DFT (r2SCAN) predicts that Mg$_{2}$ZnO$_{3}$ (P-3m1, no. 164) has a density of 4.75 g/cm³, an energy above competing phases of 34 meV/atom and a cohesive energy of 4.73 eV/atom.
DFT (r2SCAN) predicts that Sc$_{3}$Ir$_{5}$Si$_{2}$ (P4/mbm, no. 127) has a density of 12.20 g/cm³, an energy above competing phases of 19 meV/atom, a cohesive energy of 6.75 eV/atom and a states at Fermi level of 0.24 per eV per atom.
In experiments on Nb3Al (Pm-3n), the density is 7.29 g/cm³. DFT (r2SCAN) gives Nb$_{3}$Al (P6$_{3}$/mmc, no. 194) a density of 7.21 g/cm³, an energy above competing phases of 171 meV/atom, a cohesive energy of 5.80 eV/atom and a states at Fermi level of 1.30 per eV per atom.
DFT (r2SCAN) gives Ti$_{2}$CdN (P6$_{3}$/mmc, no. 194) a density of 6.47 g/cm³, a cohesive energy of 4.91 eV/atom and a states at Fermi level of 0.484 per eV per atom.
DFT (r2SCAN) predicts that LuMn$_{2}$Ge$_{2}$ (I4/mmm, no. 139) has a density of 8.15 g/cm³, an energy above competing phases of -23 meV/atom, a cohesive energy of 4.21 eV/atom and a states at Fermi level of 0.57 per eV per atom.
r2SCAN+rVV10 predicts that Rb2MgSiTe4 (I-42m) has a density of 4.44 g/cm³, an energy above competing phases of -21 meV/atom and a cohesive energy of 3.17 eV/atom.
r2SCAN+rVV10 gives RbBiZnTe3 (Cmcm) a density of 5.92 g/cm³, an energy above competing phases of 7 meV/atom and a cohesive energy of 2.73 eV/atom.
hybrid DFT (HSE06) predicts that Y3InN2 (P63/mmc) has a density of 6.01 g/cm³ and an energy above competing phases of 42 meV/atom.
DFT (r2SCAN) predicts that Ti$_{6}$O$_{7}$ (R-3, no. 148) has a density of 5.11 g/cm³, an energy above competing phases of 119 meV/atom, a cohesive energy of 6.52 eV/atom and a states at Fermi level of 0.48 per eV per atom.
r2SCAN+rVV10 gives CsAgTe (Pmma) a density of 5.16 g/cm³, an energy above competing phases of 43 meV/atom and a cohesive energy of 2.88 eV/atom.
r2SCANh gives Ag$_{16}$Be$_{7}$Ge$_{8}$VS$_{32}$ (C2, no. 5) a density of 4.48 g/cm³.
As measured, UN (Fm-3m) has a density of 14.32 g/cm³ (cubic, theoretical density). DFT (PBEsol) gives UN (Fm-3m) a density of 15.03 g/cm³, an energy above competing phases of -124 meV/atom and a states at Fermi level of 2.04 per eV per atom.
r2SCAN+U+rVV10 predicts that orthorhombic Li$_{2}$FeCl$_{4}$ (Imma, no. 74) has a density of 2.56 g/cm³ and an energy above competing phases of -2 meV/atom.
DFT (r2SCAN) predicts that PbNiF$_{4}$ (P2$_{1}$/c, no. 14) has a density of 6.94 g/cm³, an energy above competing phases of 11 meV/atom and a cohesive energy of 4.24 eV/atom.
DFT (r2SCAN) predicts that W$_{2}$Si (I4/mcm, no. 140) has a density of 15.20 g/cm³, an energy above competing phases of 21 meV/atom, a cohesive energy of 7.00 eV/atom and a states at Fermi level of 0.54 per eV per atom.
DFT (r2SCAN) gives NaV$_{2}$O$_{4}$ (Pnma, no. 62) a density of 4.50 g/cm³, an energy above competing phases of -20 meV/atom, a cohesive energy of 5.68 eV/atom and a states at Fermi level of 0.30 per eV per atom.